| crystal | symmetry | method | remark | enthalpy of mixing ΔH_mix from the Cm end members Nb2AsP and Ta2AsP [meV/atom] |
|---|---|---|---|---|
| ordered Ta0.75Nb0.25As0.5P0.5 | Cm | BLYP | doubtful: it includes the strain energy of another functional's geometry | 1.163 |